Calculated properties

SrN (space group C2/m)
functional: PBEsol
formation enthalpy: -0.64 eV/atom

Sn3N4 (space group Pnma, #62)
functional: LDA
remark: doubtful: it includes the strain energy of another functional's geometry
formation enthalpy: -0.09 eV/atom

Lu2Pt2In (space group P4/mbm)
functional: SevenNet-0 (machine-learned potential)
formation enthalpy: -1.14 eV/atom

RuIn2 (space group P4/mmm, #123)
functional: r2SCAN-L
formation enthalpy: -0.13 eV/atom

cubic perovskite AgZnF3
functional: LDA
formation enthalpy: -2.06 eV/atom

GeRhF6 (space group R-3, #148)
functional: LDA
remark: doubtful: it includes the strain energy of another functional's geometry
formation enthalpy: -1.99 eV/atom

MgCd5S5Se (space group P3m1, #156)
functional: SevenNet-l3i5 (machine-learned potential)
formation enthalpy: -0.76 eV/atom

Cd2HgS3 (space group I4/mmm, #139)
functional: LDA
formation enthalpy: -0.56 eV/atom

CsGeSbI6 (space group P-31c, #163)
functional: HSE06
formation enthalpy: -0.73 eV/atom

Ta8CoPd3 (space group P4/mmm, #123)
functional: MACE-MPA-0 (machine-learned potential)
formation enthalpy: -0.17 eV/atom

Y2LaScS6 (space group C2/m, #12)
functional: r2SCAN
remark: doubtful: it includes the strain energy of another functional's geometry
formation enthalpy: -2.34 eV/atom

HgIn4Sb4S (space group R3m, #160)
functional: PBEsol
formation enthalpy: -0.09 eV/atom